DFT results

HSE06 on r²SCAN geometries predicts that an O atom (neighbours Zn at 2.04 Å (which has 5 O), Zn at 2.05 Å (5 O), In at 2.12 Å (3 O), In at 2.20 Å (6 O); 2.85 Å from the defect) at an O vacancy holding one H (charge 0; as H on metal; the missing O was bonded to 3 In; nearest metals In at 2.0 Å, In at 2.2 Å, In at 2.4 Å, Zn at 3.4 Å and Zn at 3.5 Å) in In-Ga-Zn oxide (amorphous, 3:1:2 metal atomic ratio) (remark: a learned potential made the glass; it may ionize in a larger cell; this form is never the stable one in HSE06) has a l = 0 component of the spin population in the atom's PAW augmentation sphere of 0.006 electrons and a spin-up minus spin-down p occupancy of the atom's PAW sphere of 0.044 electrons.
r²SCAN+rVV10 predicts that a surface N atom (bonded to 2 H and Si, and to Ti of the adsorbate; level with the adsorbate-free surface's top heavy atom) beside intact adsorbed TiF4 on (0001) face of beta-Si3N4 bearing 6.0 NH2 and 6.0 NH species per square nanometre (at a coverage of 0.67/nm²) has a d(N–H) of 1.02 angstrom, a d(N–Si) of 1.80 angstrom and a N–Ti bond length to the adsorbate of 2.13 angstrom.
r²SCAN-D4//ωB97X-D3(BJ) gives the gas-phase dissociation Ta(NMe2)2 → Ta(NMe2) + NMe2 (remark: not checked against measurements) a ΔE_diss(0 K) of 3.69 eV.
transition-state theory on optB88-vdW//r²SCAN+rVV10 predicts that the reaction O-H* + GeH4 → O-GeH3* + H2 on amorphous HfO2 with 6.7 OH per nm² (1.19 nm² cell, gas at 10 Pa) (remark: r2SCAN+rVV10 missed its lab check on sticking probabilities; one patch of a glass that a learned potential made) has an Arrhenius activation energy of the reaction from the adsorbed state at 250 °C of 1.48 eV, a decadic logarithm of the rate coefficient in s⁻¹ for reaction out of the adsorbed state at 250 °C of -4.0, a log10 of the reverse rate constant in s⁻¹ at 250 °C of -2.4 and a base-10 logarithm of the reactive sticking coefficient, 250 °C of -14.8.
r2SCAN gives wurtzite ZnO with Na on 4.17% of the cation sites and Y on 4.17% of the cation sites (stress-free, one quasi-random Zn44Na2Y2O48 cell, single domain) (remark: not checked against measurements) a stress-form piezoelectric constant (e33) of 1.49 C/m², a stress-form piezoelectric constant (e31) of -0.65 C/m², a stress-form piezoelectric constant (e15) of -0.48 C/m² and an effective e31 of a clamped film of -1.52 C/m².
ωB97M-V//ωB97X-D3(BJ) predicts that gaseous HfH3 (name: hafnium trihydride) has an energy change of the cation on relaxation from the neutral geometry of -0.44 eV.
optB88-vdW//r²SCAN+rVV10 predicts that the reaction O-H* + Hf(OtBu)4 → O-Hf(OtBu)3* + tBuOH (Hf(OtBu)4 = tetrakis(tert-butoxo)hafnium) at a full inhibitor layer of trimethoxy(propyl)silane (bound by Si(nPr)(OMe)3 + H* → SiC5H13O2* + CH4O; 2.8 per nm²), less one molecule per cell, on a-SiO2 with an OH site density of 4.1 sites/nm² (slab cell with a surface area of 1.45 nm²) (remark: not checked against measurements; one patch of a glass that a learned potential made; the slab has a lower form) has a transition-state energy referenced to the reactants at infinite separation of 0.24 eV, a reaction energy to the adsorbed products, relative to the separated reactants of -0.04 eV and a reaction energy from the separated reactants to the separated products of 0.24 eV.
r²SCAN on r²SCAN+rVV10 geometries gives a surface Mo atom (bonded to O and 10 Mo, and to Mo of the adsorbate; 1.0 Å below the adsorbate-free surface's top heavy atom; one of 2 alike) beside reacted Mo(C6H6)2 (split into C6H6Mo (on Mo and O) and C6H6 (with no bond to the surface)) on Mo(110), with half a layer of O in threefold hollows (2×1) (coverage 0.89 per nm²) (remark: other products may be lower) a ground-state partial charge on Mo from Bader analysis of 0.45 e and a q_Bader(Mo) with the core hole (hole charge included) of 0.00 e.
r²SCAN + T-matrix and Boltzmann transport gives Ag on C's site in 4H-SiC (space group P63mc) (4H polytype, hexagonal (h) C site, charge +3, no free-carrier scattering, 1e20 defects/cm³) (remark: this method missed its lab check on dopants that give free carriers; the defect's scattering is probably a little low) an average phonon-defect scattering rate at 2 THz of 610 ns⁻¹, an average phonon-defect scattering rate at 3 THz of 11 ns⁻¹, an average phonon-defect scattering rate at 4 THz of 12 ns⁻¹, an average phonon-defect scattering rate at 6 THz of 35 ns⁻¹, an average phonon-defect scattering rate at 8 THz of 110 ns⁻¹ and an average phonon-defect scattering rate at 12 THz of 140 ns⁻¹.
r2SCAN gives an O atom (bonded to 3 In and 1 Ga; 2.41 Å from the defect) at an O vacancy (charge 0; the missing O was bonded to 2 In and 1 Ga; nearest metals In at 1.6 Å, In at 1.8 Å, Ga at 2.8 Å, In at 3.2 Å and In at 3.9 Å) in In-Ga-Zn oxide (amorphous, 4:1:1 metal atomic ratio) (remark: not checked against measurements; a learned potential made the glass; includes a lasting rearrangement of the glass; with the core hole its sign may differ) an O 1s BE shift (initial state only) vs. mean O BE of the defect-free film of 0.31 eV and an initial-state contribution to the O 1s binding energy shift, referenced to the same atom with no defect present of 0.37 eV.
r²SCAN-D4//ωB97X-D3(BJ) gives the reaction TeHBr(g) → TeBr(g) + H(g) (remark: not checked against measurements) a ΔE_diss(0 K) of 2.49 eV.
DD-r²SCAN predicts that manganese substituting for silicon in zinc blende Si0.5Ge0.5 (space group F-43m, No. 216) (alloy with ordered site occupancy, spin-only moment 4 μ_B at charge state -1, 5 μ_B at charge state -2) has an E(-1/-2) - E_VBM of 0.72 eV and an E_CBM - E(-1/-2) of 0.38 eV.
HSE06 ΔSCF predicts that a Si atom (bonded to 3 O at 1.62 to 1.63 Å and 1 Si at 2.55 Å; 1.3 Å from the defect's centre; 5.3 Å into the amorphous SiO2 from the interface) at an O vacancy (charge 0; 5.5 Å into the amorphous SiO2 from the interface) in a stack of (110)Si/SiO2 structure (remark: atoms' shifts narrowly missed their lab check; one small model of the interface; the frozen core made Si's shifts 12% too large in test molecules; includes this model's interface dipole) has a Si 2p CLS vs. the average BE inside defect-free Si of 3.50 eV.
HSE06 ΔSCF on HSE06+D3(BJ) geometries gives a Hf atom (bonded to 7 O at 2.01 to 2.28 Å and 1 H at 2.27 Å; bonded to the added H; 5.7 Å into the amorphous HfO2 from the interface) at interstitial H (charge +1; 3.7 Å into the amorphous HfO2 from the interface) in a stack of non-crystalline HfO2 on top of a single MoS2 monolayer (remark: atoms' shifts narrowly missed their lab check; one small model of the interface; the frozen core made Hf's shifts 21% too large in test molecules) a Hf 4f chemical shift from the average binding energy in the bulk-like region of the amorphous HfO2 in the absence of the defect of 0.41 eV.
r²SCAN + Kubo-Greenwood on PBEsol geometries predicts that oxygen atoms inserted at random interstitial positions in TiSi2 (space group Fddd, No. 70) (defect-to-lattice-site ratio 2.9:100, frozen ions, orientationally averaged) (remark: not checked against measurements; the interstitials may not be on their most stable site; another site could change it twofold or more) has a residual (zero-temperature) resistivity of 55.0 micro-ohm cm and a residual resistivity per unit defect concentration of 19 μΩ cm per % of sites.
a mean-field microkinetic model on rev-vdW-DF2 (worse than guessing on published processes) gives two-step thermal ALD of rhodium on Rh(111) (Rh(EtCp)(1,5-COD) dose, then N2H4 dose) (doses: 10 Pa for 2 s then 100 Pa for 10 s, with 5 s purges, cod: 1,5-cyclooctadiene) (remark: this model missed its lab check; the model has no sink for the precursor's carbon, so any that stays limits growth; rests on which adsorbates are assumed to crowd each other; the precursor may go on decomposing, so the real window may end far lower; the film may be impure; near this end, the cycles swing, perhaps falsely, and their mean is taken) a low-temperature edge of the ALD window for temperatures scanned from 50 to 400 °C of 325 °C.